First-principles data

the study of adsorption in HSE06+D4 (starting from r²SCAN+rVV10's structures) predicts that the (100) facet of tetragonal Sn<sub>2</sub>Ni<sub>2</sub>NbSc (No. 122) (slab: large) has an adsorption energy of CO by HSE06+D4 of -2.33 eV.
the study of adsorption in HSE06+D4 (starting from r²SCAN's structures) gives the (001) facet of tetragonal MoZrN (No. 129) an adsorption energy of CO by HSE06+D4 of -0.77 eV.
the study of adsorption in HSE06+D4 (starting from r²SCAN's structures) predicts that the (112) facet of tetragonal Mo<sub>5</sub>GeB<sub>2</sub> (No. 140) has an adsorption energy of CO by HSE06+D4 of -2.94 eV.
the study of adsorption in HSE06+D4 (starting from r²SCAN+rVV10's structures) gives the (0001) facet of trigonal GeSb<sub>4</sub>Se<sub>7</sub> (No. 164) an adsorption energy of CO by HSE06+D4 of -0.21 eV.
the study of adsorption in HSE06+D4 (starting from r²SCAN's structures) predicts that the (10-10) surface of CaRh3B2 (P6/mmm) has an adsorption energy of CO by HSE06+D4 of -2.428 eV.
the study of adsorption in HSE06+D4 (starting from r²SCAN's structures) predicts that the (11-20) facet of rhombohedral ZnMg<sub>4</sub>Se<sub>5</sub> (No. 160) has an adsorption energy of CO by HSE06+D4 of -0.56 eV.
the study of adsorption in HSE06+D4 (starting from r²SCAN+rVV10's structures) gives the (110) facet of tetragonal BeZnTe<sub>2</sub> (No. 122) (slab: large) an adsorption energy of CO by HSE06+D4 of -0.86 eV.
the study of adsorption in HSE06+D4 (starting from r²SCAN+rVV10's structures) predicts that the (0001) surface of Bi2SeS2 (R-3m) has an adsorption energy of CO by HSE06+D4 of -0.11 eV.
the study of adsorption in HSE06+D4 (starting from r²SCAN's structures) gives the (010) facet of monoclinic SnZnAsP (No. 9) (slab: large) an adsorption energy of CO by HSE06+D4 of -0.73 eV.
the study of adsorption in HSE06+D4 (starting from r²SCAN's structures) gives the (001) facet of orthorhombic Al<sub>5</sub>Ru<sub>6</sub>Mo (No. 71) an adsorption energy of CO by HSE06+D4 of -2.48 eV.
the study of adsorption in HSE06+D4 (starting from r²SCAN's structures) gives the (110) facet of stannite CdCu<sub>2</sub>GeSe<sub>4</sub> (No. 121) (slab: large) an adsorption energy of CO by HSE06+D4 of -0.87 eV.
the study of adsorption in HSE06+D4 (starting from r²SCAN+rVV10's structures) predicts that the (010) facet of orthorhombic Y<sub>2</sub>Te<sub>5</sub> (No. 63) has an adsorption energy of CO by HSE06+D4 of -0.12 eV.
the study of adsorption in HSE06+D4 (starting from r²SCAN's structures) gives the (110) facet of tetragonal MgGeP<sub>2</sub> (No. 122) an adsorption energy of CO by HSE06+D4 of -0.60 eV.
the study of adsorption in HSE06+D4 (starting from r²SCAN's structures) gives the (0001) facet of trigonal NdLi<sub>3</sub>P<sub>2</sub> (No. 164) an adsorption energy of CO by HSE06+D4 of -0.39 eV.
the study of adsorption in HSE06+D4 (starting from r²SCAN+rVV10's structures) predicts that the (101) facet of triclinic LiTeBr<sub>4</sub> (No. 2) (slab: large) has an adsorption energy of CO by HSE06+D4 of -0.40 eV.
the study of adsorption in HSE06+D4 (starting from r²SCAN's structures) predicts that the (0001) facet of rhombohedral PtRu<sub>2</sub> (No. 166) has an adsorption energy of CO by HSE06+D4 of -1.652 eV.
the study of adsorption in HSE06+D4 (starting from r²SCAN's structures) predicts that the (010) facet of monoclinic Zn<sub>2</sub>MgSe<sub>3</sub> (No. 9) has an adsorption energy of CO by HSE06+D4 of -0.56 eV.
the study of adsorption in HSE06+D4 (starting from r²SCAN+rVV10's structures) gives the (001) facet of tetragonal In<sub>2</sub>AgAsS<sub>2</sub> (No. 119) an adsorption energy of CO by HSE06+D4 of -0.19 eV.
the study of adsorption in HSE06+D4 (starting from r²SCAN+rVV10's structures) predicts that the (110) surface of Ag2GaAlTe4 (I-4) has an adsorption energy of CO by HSE06+D4 of -0.42 eV.
the study of adsorption in HSE06+D4 (starting from r²SCAN+rVV10's structures) predicts that the (102) facet of tetragonal BeMgTe<sub>2</sub> (No. 122) has an adsorption energy of CO by HSE06+D4 of -0.83 eV.
the study of adsorption in HSE06+D4 (starting from r²SCAN+rVV10's structures) gives the (01-1) surface of BiZr2NbO8 (P-1) (slab: large) an adsorption energy of CO by HSE06+D4 of -0.37 eV.
the study of adsorption in HSE06+D4 (starting from r²SCAN's structures) predicts that the (201) facet of tetragonal Mo<sub>3</sub>B<sub>2</sub> (No. 127) has an adsorption energy of CO by HSE06+D4 of -2.002 eV.
the study of adsorption in HSE06+D4 (starting from r²SCAN's structures) predicts that the (001) facet of tetragonal BiZrMg (No. 129) has an adsorption energy of CO by HSE06+D4 of -0.62 eV.
the study of adsorption in HSE06+D4 (starting from r²SCAN's structures) predicts that the (021) facet of orthorhombic Pt<sub>5</sub>VTi<sub>2</sub> (No. 72) has an adsorption energy of CO by HSE06+D4 of -1.84 eV.